Calculated properties

crystal, system, theory, nearest-neighbor Ag-O distance (charge state +2) [Å], "Δr(Ag) from the lattice site, q = +2 [Å]", nearest-neighbor Ag-O distance (charge state +1) [Å], "Δr(Ag) from the lattice site, q = +1 [Å]", nearest-neighbor Ag-O distance (charge state 0) [Å], "Δr(Ag) from the lattice site, q = 0 [Å]"
bixbyite Dy2O3, "substitutional silver on the dysprosium site, Wyckoff 8a site, 6-fold coordinated by O, mean neighbour distance 2.28 Å", DD-RSH-CAM, 2.02, 0.00, 2.03, 0.01, 2.22, 0.00